Simulation summary

Calculations on rhombohedral BiSbBr6 [No. 146] with optB86b-vdW yield an enthalpy of formation of -0.66 eV per atom.

With DFT-r2SCAN, we obtain for Rb2SnO3 [Cmcm] an enthalpy of formation of -1.76 eV per atom.

With DFT-r2SCAN, we obtain for CaBe2Ge2-type YIr2Si2 an enthalpy of formation of -1.15 eV per atom.

With DFT-r2SCAN, we obtain for tetragonal BaTiN2 [No. 129] an enthalpy of formation of -1.52 eV per atom.

Calculations on CaCu5-type LaCu5 with DFT-r2SCAN yield an enthalpy of formation of -0.14 eV per atom. When it is measured, the formation enthalpy is -75.7 kJ/mol (298 K).

With DFT-r2SCAN, we obtain for AcWN3 [R3c] an enthalpy of formation of -1.20 eV per atom.

Calculations on tetragonal Cu2CdI4 [No. 121] with optB86b-vdW yield an enthalpy of formation of -0.30 eV per atom.

With r²SCAN+rVV10, we obtain for CsI [Fm-3m] an enthalpy of formation of -1.76 eV per atom. Experimentally, CsI (Pm-3m) has a formation enthalpy of -337 kJ/mol (298 K).

With r²SCAN+rVV10, we obtain for hexagonal ThTe2 [No. 176] an enthalpy of formation of -1.39 eV per atom.

Calculations on tetragonal BaSrO2 [No. 129] with DFT-r2SCAN yield an enthalpy of formation of -2.84 eV per atom.

Calculations on Na2SnSe2 [Pnma] with DFT-r2SCAN yield an enthalpy of formation of -0.95 eV per atom.

With DFT-r2SCAN, we obtain for Er2Ni2I [Cmmm] an enthalpy of formation of -0.57 eV per atom.

With r²SCAN+rVV10, we obtain for monoclinic HfO(TeO3) [No. 14] an enthalpy of formation of -2.46 eV per atom.

Calculations on cubic Sr [No. 225] (spin polarisation off) with DFT-r2SCAN yield an enthalpy of formation of 0.01 eV per atom.

With DFT-r2SCAN, we obtain for trigonal TlAlMo2O8 [No. 164] an enthalpy of formation of -2.25 eV per atom.

With DFT-r2SCAN, we obtain for cubic TmNi4Zn [No. 216] an enthalpy of formation of -0.38 eV per atom.

With DFT-r2SCAN, we obtain for Na4SiS4 [P-421c] an enthalpy of formation of -1.26 eV per atom.

With DFT-r2SCAN, we obtain for orthorhombic Fe3CdAlB3 [No. 63] an enthalpy of formation of -0.17 eV per atom.

With DFT-r2SCAN, we obtain for cubic Co2GaAl [No. 225] an enthalpy of formation of -0.36 eV per atom.

Calculations on tetragonal LuOs2As2 [No. 139] with r²SCAN+rVV10 yield an enthalpy of formation of -0.35 eV per atom.

Calculations on monoclinic Ca3Cu2Si2 [No. 12] with DFT-r2SCAN yield an enthalpy of formation of -0.42 eV per atom.

With DFT-r2SCAN, we obtain for rhombohedral CaLa2TiO6 [No. 148] an enthalpy of formation of -3.55 eV per atom.

With DFT-r2SCAN, we obtain for orthorhombic Mg2RhPd [No. 51] an enthalpy of formation of -0.63 eV per atom.

With DFT-r2SCAN, we obtain for Ta2Os [I4/mmm] an enthalpy of formation of -0.35 eV per atom.

With r²SCAN+rVV10, we obtain for GaZrSe [I4/mmm] an enthalpy of formation of -1.10 eV per atom.

Calculations on BiUO [P4/nmm] with DFT-r2SCAN yield an enthalpy of formation of -1.93 eV per atom.

With DFT-r2SCAN, we obtain for orthorhombic PbHfO3 [No. 55] an enthalpy of formation of -2.76 eV per atom.

With r²SCAN+rVV10, we obtain for orthorhombic Sr2Pb2Ti3O10 [No. 42] an enthalpy of formation of -2.96 eV per atom.

With DFT-r2SCAN, we obtain for tetragonal LaRuGe3 [No. 107] an enthalpy of formation of -0.66 eV per atom.

With r²SCAN+rVV10, we obtain for monoclinic FeAsP3 [No. 15] an enthalpy of formation of -0.27 eV per atom.

Calculations on trigonal K2BaTe2 [No. 164] with r²SCAN+rVV10 yield an enthalpy of formation of -1.52 eV per atom.

With r²SCAN+rVV10, we obtain for cubic Lu2MgOs [No. 225] an enthalpy of formation of -0.22 eV per atom.